First-principles data

When an isolated pair of neutral K and Rb atoms (lowest electronic state found, spin-unrestricted) is calculated with scalar-relativistic r²SCAN, the expectation value of S² (0.6 Å apart) is 0.00, the expectation value of S² (0.7 Å apart) is 0.00, the expectation value of S² (0.8 Å apart) is 0.00, the expectation value of S² (0.9 Å apart) is 0.00, the expectation value of S² (1 Å apart) is 6.00 and the expectation value of S² (1.1 Å apart) is 6.00.

When a neutral Mn atom interacting with a neutral Nb atom in vacuum (lowest electronic state found, spin-unrestricted) is calculated with scalar-relativistic r²SCAN, the expectation value of S² (1.2 Å apart) is 0.26, the expectation value of S² (1.3 Å apart) is 0.30, the expectation value of S² (1.4 Å apart) is 0.28, the expectation value of S² (1.5 Å apart) is 0.24, the expectation value of S² (1.6 Å apart) is 0.48 and the expectation value of S² (1.8 Å apart) is 1.94.

When a system of two uncharged Cu atoms in free space (lowest electronic state found, spin-unrestricted) is calculated with scalar-relativistic r²SCAN, the expectation value of S² (0.25 Å apart) is 2.01, the expectation value of S² (0.3 Å apart) is 2.00, the expectation value of S² (0.35 Å apart) is 0.00, the expectation value of S² (0.4 Å apart) is 0.00, the expectation value of S² (0.45 Å apart) is 0.00 and the expectation value of S² (0.5 Å apart) is 0.00.

When a neutral Mg atom interacting with a neutral As atom in vacuum (lowest electronic state found, spin-unrestricted) is calculated with scalar-relativistic r²SCAN, the expectation value of S² (1.8 Å apart) is 0.82, the expectation value of S² (2 Å apart) is 0.84, the expectation value of S² (2.2 Å apart) is 0.89 and the expectation value of S² (2.4 Å apart) is 3.76.

When a neutral He atom interacting with a neutral Hf atom in vacuum (lowest electronic state found, spin-unrestricted) is calculated with scalar-relativistic r²SCAN, the expectation value of S² (1.4 Å apart) is 2.02, the expectation value of S² (1.5 Å apart) is 2.03, the expectation value of S² (1.6 Å apart) is 2.05, the expectation value of S² (1.8 Å apart) is 2.07, the expectation value of S² (2 Å apart) is 2.09 and the expectation value of S² (2.2 Å apart) is 2.11.

When a neutral Li atom interacting with a neutral Ti atom in vacuum (lowest electronic state found, spin-unrestricted) is calculated with scalar-relativistic r²SCAN, the expectation value of S² (0.7 Å apart) is 0.76, the expectation value of S² (0.8 Å apart) is 0.76, the expectation value of S² (0.9 Å apart) is 0.76, the expectation value of S² (1 Å apart) is 0.78, the expectation value of S² (1.1 Å apart) is 3.78 and the expectation value of S² (1.2 Å apart) is 3.79.

When a neutral Mg atom interacting with a neutral Bi atom in vacuum (lowest electronic state found, spin-unrestricted) is calculated with scalar-relativistic r²SCAN, the expectation value of S² (2 Å apart) is 0.79, the expectation value of S² (2.2 Å apart) is 0.81, the expectation value of S² (2.4 Å apart) is 0.83 and the expectation value of S² (2.6 Å apart) is 3.76.

When a neutral Ne atom interacting with a neutral Sc atom in vacuum (lowest electronic state found, spin-unrestricted) is calculated with scalar-relativistic r²SCAN, the expectation value of S² (0.4 Å apart) is 0.75, the expectation value of S² (0.45 Å apart) is 1.06, the expectation value of S² (0.5 Å apart) is 3.76, the expectation value of S² (0.6 Å apart) is 3.75, the expectation value of S² (0.7 Å apart) is 3.75 and the expectation value of S² (0.8 Å apart) is 3.75.

When a neutral K atom interacting with a neutral Te atom in vacuum (lowest electronic state found, spin-unrestricted) is calculated with scalar-relativistic r²SCAN, the expectation value of S² (2 Å apart) is 0.75, the expectation value of S² (2.2 Å apart) is 0.76, the expectation value of S² (2.4 Å apart) is 0.76 and the expectation value of S² (2.6 Å apart) is 0.76.

We ran scalar-relativistic r²SCAN on an isolated pair of neutral Ca and Tc atoms (lowest electronic state found, spin-unrestricted) and found that its expectation value of S² (1.2 Å apart) is 0.75, its expectation value of S² (1.3 Å apart) is 0.75, its expectation value of S² (1.4 Å apart) is 0.75, its expectation value of S² (1.5 Å apart) is 0.75, its expectation value of S² (1.6 Å apart) is 0.76 and its expectation value of S² (1.8 Å apart) is 3.82.

We ran scalar-relativistic r²SCAN on a neutral Nb atom interacting with a neutral La atom in vacuum (lowest electronic state found, spin-unrestricted) and found that its expectation value of S² (0.35 Å apart) is 2.00, its expectation value of S² (0.4 Å apart) is 2.00, its expectation value of S² (0.45 Å apart) is 2.00, its expectation value of S² (0.5 Å apart) is 2.01, its expectation value of S² (0.6 Å apart) is 2.19 and its expectation value of S² (0.7 Å apart) is 6.06.

When a neutral He atom interacting with a neutral Ta atom in vacuum (lowest electronic state found, spin-unrestricted) is calculated with scalar-relativistic r²SCAN, the expectation value of S² (1.4 Å apart) is 3.77, the expectation value of S² (1.5 Å apart) is 3.77, the expectation value of S² (1.6 Å apart) is 8.75, the expectation value of S² (1.8 Å apart) is 8.75, the expectation value of S² (2 Å apart) is 3.79 and the expectation value of S² (2.2 Å apart) is 3.80.

We ran scalar-relativistic r²SCAN on a neutral Na atom interacting with a neutral I atom in vacuum (lowest electronic state found, spin-unrestricted) and found that its expectation value of S² (1.8 Å apart) is 0.00, its expectation value of S² (2 Å apart) is 0.00 and its expectation value of S² (2.2 Å apart) is 0.00.

We ran scalar-relativistic r²SCAN on a neutral V atom interacting with a neutral Ir atom in vacuum (lowest electronic state found, spin-unrestricted) and found that its expectation value of S² (1.3 Å apart) is 2.00, its expectation value of S² (1.4 Å apart) is 2.01, its expectation value of S² (1.5 Å apart) is 2.01, its expectation value of S² (1.6 Å apart) is 2.02 and its expectation value of S² (1.8 Å apart) is 2.07.

When a neutral F atom interacting with a neutral Rh atom in vacuum (lowest electronic state found, spin-unrestricted) is calculated with scalar-relativistic r²SCAN, the expectation value of S² (0.2 Å apart) is 2.02, the expectation value of S² (0.25 Å apart) is 2.01, the expectation value of S² (0.3 Å apart) is 2.01, the expectation value of S² (0.35 Å apart) is 2.01, the expectation value of S² (0.4 Å apart) is 2.01 and the expectation value of S² (0.45 Å apart) is 2.01.

We ran scalar-relativistic r²SCAN on a neutral Ne atom interacting with a neutral Bi atom in vacuum (lowest electronic state found, spin-unrestricted) and found that its expectation value of S² (0.25 Å apart) is 0.75, its expectation value of S² (0.3 Å apart) is 0.75, its expectation value of S² (0.35 Å apart) is 0.76, its expectation value of S² (0.4 Å apart) is 0.76, its expectation value of S² (0.45 Å apart) is 0.76 and its expectation value of S² (0.5 Å apart) is 0.76.